With r²SCAN, we obtain for Hf3Ru4Sn in Pmmm, No. 47 a mean Bader effective charge Q_B of Hf of 1.63 e, a mean Bader effective charge Q_B of Ru of -1.32 e and a mean Bader effective charge Q_B of Sn of 0.38 e.
With r2SCAN+rVV10, we obtain for C2H10As2N2O4 in C2/c a mean Bader effective charge Q_B of C of 0.33 e, a mean Bader effective charge Q_B of H of 0.33 e, a mean Bader effective charge Q_B of As of 1.75 e, a mean Bader effective charge Q_B of O of -1.26 e and a mean Bader effective charge Q_B of N of -1.22 e.
With r²SCAN, we obtain for domeykite (Cu3As) a mean Bader effective charge Q_B of Cu of 0.16 e and a mean Bader effective charge Q_B of As of -0.47 e.
With r²SCAN, we obtain for RbAc(SO4)2 in P-1 a mean Bader effective charge Q_B of Rb of 0.90 e, a mean Bader effective charge Q_B of Ac of 2.48 e, a mean Bader effective charge Q_B of S of 4.08 e and a mean Bader effective charge Q_B of O of -1.44 e.
With r²SCAN, we obtain for CaRhSi2 in Cmcm, No. 63 a mean Bader effective charge Q_B of Ca of 1.40 e, a mean Bader effective charge Q_B of Rh of -1.53 e and a mean Bader effective charge Q_B of Si of 0.07 e.
With r²SCAN, we obtain for Sr4Ru6O18F in I23, No. 197 a mean Bader effective charge Q_B of Sr of 1.70 e, a mean Bader effective charge Q_B of Ru of 2.02 e, a mean Bader effective charge Q_B of O of -1.01 e and a mean Bader effective charge Q_B of F of -0.87 e.
With r²SCAN, we obtain for LaRhSn in P-62m, No. 189 a mean Bader effective charge Q_B of La of 1.41 e, a mean Bader effective charge Q_B of Rh of -1.21 e and a mean Bader effective charge Q_B of Sn of -0.20 e.
With r²SCAN, we obtain for LaAg2Al2 in P4/nmm a mean Bader effective charge Q_B of La of 1.53 e, a mean Bader effective charge Q_B of Ag of -1.69 e and a mean Bader effective charge Q_B of Al of 0.92 e.
With r²SCAN, we obtain for Hf5AlPb2 in I4/mcm, No. 140 a mean Bader effective charge Q_B of Hf of 0.90 e, a mean Bader effective charge Q_B of Al of -1.27 e and a mean Bader effective charge Q_B of Pb of -1.61 e.
With r2SCAN+rVV10, we obtain for C18H11N3O2 in P1, No. 1 a mean Bader effective charge Q_B of C of 0.12 e, a mean Bader effective charge Q_B of H of 0.09 e, a mean Bader effective charge Q_B of O of -0.51 e and a mean Bader effective charge Q_B of N of -0.72 e.
Calculations on In2GaTe4 in I-42m, No. 121 with r2SCAN+rVV10 yield a mean Bader effective charge Q_B of In of 0.72 e, a mean Bader effective charge Q_B of Ga of 0.69 e and a mean Bader effective charge Q_B of Te of -0.53 e.
With r²SCAN, we obtain for YbBO2(OH) in P21/c a mean Bader effective charge Q_B of Yb of 1.67 e, a mean Bader effective charge Q_B of H of 0.63 e, a mean Bader effective charge Q_B of B of 2.40 e and a mean Bader effective charge Q_B of O of -1.57 e.
Calculations on LaGe in Cmcm, No. 63 with r²SCAN yield a mean Bader effective charge Q_B of La of 1.24 e and a mean Bader effective charge Q_B of Ge of -1.24 e.
With r²SCAN, we obtain for Cu2AlSe3 in Cc, No. 9 a mean Bader effective charge Q_B of Cu of 0.48 e, a mean Bader effective charge Q_B of Al of 2.20 e and a mean Bader effective charge Q_B of Se of -1.05 e.
With r²SCAN, we obtain for SrB2S4 in R-3, No. 148 a mean Bader effective charge Q_B of Sr of 1.62 e, a mean Bader effective charge Q_B of B of 1.79 e and a mean Bader effective charge Q_B of S of -1.30 e.
Calculations on RbPtO2 in Cmcm, No. 63 with r²SCAN yield a mean Bader effective charge Q_B of Rb of 0.87 e, a mean Bader effective charge Q_B of Pt of 1.04 e and a mean Bader effective charge Q_B of O of -0.96 e.